DFT results

Formula  Symmetry  System  Method  Remark  Result
alpha-quartz silicon dioxide  P3_221  vacancy–P defect pair (Vac_Si–P_Si), charge 0, spin 1/2, about C1 symmetry, nucleus: Si with 4 O at 1.60 to 1.62 Å, 3.59 Å from the atom with the most spin  DFT-HSE06  -  net spin on the atom (in its Voronoi cell) 0.000 electrons
c-silicon  -  Ge-vacancy complex (Vac_Si–Ge_Si), charge +1, spin 1/2, about Cs symmetry, nucleus: Ge with 3 Si at 2.40 to 2.44 Å, part of the defect, 3.78 Å from the atom with the most spin  DD-PBE0 on HSE06 geometries  sensitive to the k-mesh  net spin on the atom (in its Voronoi cell) 0.056 electrons
3C-silicon carbide  -  vacancy–O defect pair (Vac_Si–O_C), 3C polytype, charge -1, spin 1/2, about Cs symmetry, nucleus: C with 3 Si at 1.78 to 1.80 Å, 3.31 Å from the atom with the most spin, mean of 2 alike  r2SCAN on HSE06 geometries  -  net spin on the atom (in its Voronoi cell) 0.079 electrons
beta-silicon nitride  P6_3/m  H–vacancy defect pair (H_i–Vac_N), charge -3, spin 1/2, on the N site with 3 Si at a mean 1.74 Å, about Cs symmetry, nucleus: Si with 4 N at 1.69 to 1.77 Å, 3.41 Å from the atom with the most spin  DD-PBE0 on HSE06 geometries  -  net spin on the atom (in its Voronoi cell) 0.014 electrons
monoclinic hafnia  -  oxygen divacancy (Vac_O–Vac_O), charge +1, spin 1/2, on the O site with 4 Hf at a mean 2.20 Å and the O site with 3 Hf at a mean 2.08 Å, about C1 symmetry, nucleus: Hf with 7 O at 2.04 to 2.25 Å, 3.39 Å from the atom with the most spin  DFT-HSE06  -  net spin on the atom (in its Voronoi cell) 0.005 electrons; net d spin on the atom (in its PAW sphere) 0.004 electrons
zinc blende SiGe  -  Fe interstitial (Fe_i), an ordered alloy, charge +1, spin 3/2, about C3v symmetry, nucleus: Ge with 4 Si at 2.40 to 2.44 Å and 1 Fe at 2.84 Å, 2.84 Å from the atom with the most spin, mean of 3 alike  PBEsol on HSE06 geometries  -  net spin on the atom (in its Voronoi cell) -0.007 electrons
HfZrO4 (HZO)  Pc  zirconium–oxygen divacancy (Vac_Zr–Vac_O), polar orthorhombic phase, Hf and Zr in alternate (001) planes, charge -1, spin 1/2, on the O site with 1 Hf and 2 Zr at a mean 2.11 Å, about C1 symmetry, nucleus: Hf with 7 O at 2.04 to 2.26 Å, 2.09 Å from the atom with the most spin  DFT-HSE06  this charge is never the stable one  net spin on the atom (in its Voronoi cell) -0.014 electrons; net s spin on the atom (in its PAW sphere) -0.001 electrons; net p spin on the atom (in its PAW sphere) -0.001 electrons; net d spin on the atom (in its PAW sphere) -0.014 electrons
Si2N2O  Cmc21  vacancy of N, charge +2, spin 1/2, about C1 symmetry, nucleus: Si with 1 O at 1.59 Å and 2 N at 1.69 to 1.70 Å, with the most spin  DFT-HSE06  this charge is never the stable one  net spin on the atom (in its Voronoi cell) 0.357 electrons; net s spin on the atom (in its PAW sphere) 0.028 electrons; net p spin on the atom (in its PAW sphere) 0.079 electrons; net d spin on the atom (in its PAW sphere) 0.017 electrons